{"formula": "α-Al₂O₃", "sg": "R3̄c", "case": "Cu-Mg pair (Cuᵢ–Mg_Al), charge +1, spin 1/2, about C1 symmetry, nucleus: Cu with 6 O at 1.94 to 2.09 Å, 1 Mg at 2.20 Å and 1 Al at 2.26 Å, part of the defect and with the most spin", "xc": "hybrid DFT (HSE06)", "remark": "transition-metal guests' couplings missed their lab check; the orbital term is left out, and may be large", "axial ⁶³Cu hyperfine coupling b (A∥ = a + 2b) [MHz]": -278}